Calculations on AgCuS (Cmcm) with DFT (r2SCAN) yield a highest phonon frequency of 362 cm-1, a highest longitudinal phonon frequency at gamma of 311 cm-1, a mean phonon frequency of 153 cm-1, a Debye temperature of the mean phonon frequency of 293 K, a widest phonon gap of 67 cm-1 and a zero point energy of 28.4 meV/atom.
With DFT (r2SCAN), we obtain for MgGaON (Pca21) a highest phonon frequency of 748 cm-1, a highest longitudinal phonon frequency at gamma of 748 cm-1, a mean phonon frequency of 407 cm-1, a Debye temperature of the mean phonon frequency of 780 K, a widest phonon gap of 31 cm-1 and a zero point energy of 75.7 meV/atom.
With DFT (r2SCAN), we obtain for TiW (P21/m) a highest phonon frequency of 285 cm-1, a mean phonon frequency of 172 cm-1, a Debye temperature of the mean phonon frequency of 330 K, a widest phonon gap of 0 cm-1, a zero point energy of 32.0 meV/atom and an isochoric specific heat at 298 K of 0.202 J/(g K).
Calculations on CsCd4P3 (P4/mmm) with r²SCAN+rVV10 yield a highest phonon frequency of 280 cm-1, a highest longitudinal phonon frequency at gamma of 277 cm-1, a mean phonon frequency of 135 cm-1, a Debye temperature of the mean phonon frequency of 258 K, a widest phonon gap of 0 cm-1 and a zero point energy of 25.0 meV/atom.
Calculations on Ni2CrTi3(PO4)6 (R3) with r²SCAN+U yield a highest phonon frequency of 1259 cm-1, a highest longitudinal phonon frequency at gamma of 1259 cm-1, a mean phonon frequency of 497 cm-1, a Debye temperature of the mean phonon frequency of 954 K, a widest phonon gap of 233 cm-1 and a zero point energy of 92.5 meV/atom.
Calculations on CrSnO₂ (P6₃/mmc) with r²SCAN+U (remark: may be too low, without LO-TO splitting) yield a highest phonon frequency of 597 cm-1.
Calculations on chalcopyrite In₀.₅Ga₀.₅P with DFT (r2SCAN) yield a highest phonon frequency of 385 cm-1, a highest longitudinal phonon frequency at gamma of 385 cm-1, a mean phonon frequency of 227 cm-1, a Debye temperature of the mean phonon frequency of 436 K, a widest phonon gap of 84 cm-1 and a zero point energy of 42.3 meV/atom. In the lab, In0.5Ga0.5P (R3m) shows a zone-centre LO phonon of 360 cm⁻¹ (film, InP-like LO mode, spontaneously ordered alloy, approximate, Raman scattering).
With r²SCAN+rVV10, we obtain for La₄Te₃S₄ (C2/m) a highest phonon frequency of 304 cm-1 and a highest longitudinal phonon frequency at gamma of 301 cm-1.
With r²SCAN+rVV10, we obtain for C₂₆H₂₀CoN₁₀S₂ (C2/m) a highest phonon frequency of 3275 cm-1, a mean phonon frequency of 1071 cm-1, a Debye temperature of the mean phonon frequency of 2055 K, a widest phonon gap of 1052 cm-1, a zero point energy of 199.2 meV/atom and an isochoric specific heat at 298 K of 0.951 J/(g K).
Calculations on Hf₂AlN MAX phase with DFT (r2SCAN) yield a highest phonon frequency of 556 cm-1, a mean phonon frequency of 259 cm-1, a Debye temperature of the mean phonon frequency of 497 K, a widest phonon gap of 121 cm-1, a zero point energy of 48.2 meV/atom and an isochoric specific heat at 298 K of 0.214 J/(g K).
With DFT (r2SCAN), we obtain for CoSi3P3 (P21) a highest phonon frequency of 521 cm-1, a highest longitudinal phonon frequency at gamma of 521 cm-1, a mean phonon frequency of 327 cm-1, a Debye temperature of the mean phonon frequency of 627 K, a widest phonon gap of 6 cm-1 and a zero point energy of 60.8 meV/atom.
Calculations on Pr₃IrO₇ (Cmcm) with DFT (r2SCAN) (remark: has imaginary modes; may be too low, without LO-TO splitting) yield a highest phonon frequency of 668 cm-1.
Calculations on Mg2GaSbO6 (R3) with DFT (r2SCAN) yield a highest phonon frequency of 753 cm-1, a highest longitudinal phonon frequency at gamma of 753 cm-1, a mean phonon frequency of 399 cm-1, a Debye temperature of the mean phonon frequency of 766 K, a widest phonon gap of 42 cm-1 and a zero point energy of 74.2 meV/atom.
With r²SCAN+U, we obtain for AgNiF₃ (Cmcm) a highest phonon frequency of 525 cm-1, a highest longitudinal phonon frequency at gamma of 525 cm-1, a mean phonon frequency of 233 cm-1, a Debye temperature of the mean phonon frequency of 446 K, a widest phonon gap of 14 cm-1 and a zero point energy of 43.2 meV/atom.
Calculations on ZrW₂ (Fd3̄m) with DFT (r2SCAN) yield a highest phonon frequency of 257 cm-1, a mean phonon frequency of 160 cm-1, a Debye temperature of the mean phonon frequency of 307 K, a widest phonon gap of 0 cm-1, a zero point energy of 29.7 meV/atom and an isochoric specific heat at 298 K of 0.155 J/(g K).
Calculations on CuSeO₄ (Pnma) with DFT (r2SCAN) yield a highest phonon frequency of 951 cm-1, a highest longitudinal phonon frequency at gamma of 951 cm-1, a mean phonon frequency of 387 cm-1, a Debye temperature of the mean phonon frequency of 742 K, a widest phonon gap of 142 cm-1 and a zero point energy of 71.9 meV/atom.